Formula, System, Functional, Remark, Result
GaN(10-10) with every surface Ga capped by one NH2 and every surface N by one H, "reaction N-GaMe2* + N → N-GaMe(CH2)* + NH (hydrogen abstraction by a radical; following N-H* + GaMe3 → N-GaMe2* + CH4; the grafted Ga is bonded to one N and one NH2 of the surface), computational cell spanning 0.99 nm^2", transition-state theory on rev-vdW-DF2//r²SCAN+rVV10, not checked against measurements; the products lie above the transition state, "log_10 r for barrier crossing from the gas phase (r in s⁻¹ per unoccupied site, p = 1 Torr, T = 100 °C) -0.4; log_10 r for barrier crossing from the gas phase (r in s⁻¹ per unoccupied site, p = 1 Torr, T = 200 °C) 0.7; log_10 r for barrier crossing from the gas phase (r in s⁻¹ per unoccupied site, p = 1 Torr, T = 300 °C) 1.5; log_10 r for barrier crossing from the gas phase (r in s⁻¹ per unoccupied site, p = 1 Torr, T = 400 °C) 2.1"
H-covered InN(0001) surface, "reaction SiH2Cl2(g) + H* → SiH2Cl* + HCl(g) (exchange with a surface group; the molecule's Cl atom bonds to the surface group's H atom, and the rest of the molecule stays on the surface) at a surface In atom, 75% H coverage of the top-layer atoms, lateral cell area 1.30 nm²", transition-state theory on r²SCAN+rVV10, not checked against measurements; other bonds change too; the products lie above the transition state, "lg(r/s⁻¹) per free surface site, gas → TS, 1 Torr, 400 °C 0.8; lg(r/s⁻¹) per free surface site, gas → TS, 1 Torr, 550 °C 1.0; lg(r/s⁻¹) per free surface site, gas → TS, 1 Torr, 700 °C 1.2"